Calculated properties

AlCr4SiS8 in Pmc21 by r2SCAN+U -> ΔEf -0.89 eV per atom
niningerite (MgS) by r2SCAN -> ΔEf -1.68 eV per atom [experiment: formation enthalpy = -345.6 kJ/mol, or -1.791 eV/atom (cubic, 298 K)]
Mg2N3Nb in Cmcm by r2SCAN -> ΔEf -1.07 eV per atom
CaMn3O12Tc4 in Im-3 by r2SCAN+U -> ΔEf -2.01 eV per atom
SrYO2 in P21/m by r2SCAN -> ΔEf -3.10 eV per atom
PmP2O6Br in P21 by r2SCAN+rVV10 -> ΔEf -2.64 eV per atom
AlGe in Cmcm by r2SCAN -> ΔEf 0.02 eV per atom
C2Co3 in Immm by r2SCAN -> ΔEf 0.42 eV per atom
S5SbSe in P1 by r2SCAN+rVV10 -> ΔEf -0.01 eV per atom
F8InTa in Fmm2 by r2SCAN+rVV10 -> ΔEf -3.24 eV per atom
Mg6O8Si in Fm-3m by r2SCAN -> ΔEf -2.98 eV per atom
GeTeTh2 in R-3m by r2SCAN+rVV10 -> ΔEf -1.18 eV per atom
N2O7Ti in C2/m by r2SCAN+rVV10 -> ΔEf -1.17 eV per atom
AlFe2Os in P4/nmm by r2SCAN -> ΔEf -0.16 eV per atom
Al2CuP5Sn2 in C2 by r2SCAN+rVV10 -> ΔEf -0.35 eV per atom
Mn3MoN4 in P3m1 by r2SCAN -> ΔEf -0.61 eV per atom
Na12Mg2W3O17 in P-1 by r2SCAN+rVV10 -> ΔEf -2.26 eV per atom
InNbO3 in Fd-3m by r2SCAN -> ΔEf -2.28 eV per atom
MgNb2Si in I4/mcm by r2SCAN -> ΔEf -0.11 eV per atom
BN2V in P63mc by r2SCAN -> ΔEf -0.94 eV per atom
LaMo2O6 in P21 by r2SCAN+U -> ΔEf -2.53 eV per atom
CrBi3As in P1 by r2SCAN+rVV10 -> ΔEf -0.10 eV per atom
Sb3ScTe6 in Pm by r2SCAN+rVV10 -> ΔEf -0.45 eV per atom
HfLi2O6Te in Pnn2 by r2SCAN+rVV10 -> ΔEf -2.35 eV per atom
GeSrW4 in I4/mmm by r2SCAN -> ΔEf 0.05 eV per atom
Au4PCl in I41/amd by r2SCAN+rVV10 -> ΔEf 0.07 eV per atom
Ag3O3Sc in P-1 by r2SCAN -> ΔEf -1.47 eV per atom
Fr2KSb in P4/nmm by r2SCAN+rVV10 -> ΔEf -0.53 eV per atom
SnRuTeO7 in P21/c by r2SCAN+rVV10 -> ΔEf -1.32 eV per atom
SiTi2Zn3 in Fmmm by r2SCAN -> ΔEf -0.39 eV per atom
Mn2ScWO6 in P1 by r2SCAN+U -> ΔEf -2.53 eV per atom
OsB in I41md by r2SCAN -> ΔEf -0.18 eV per atom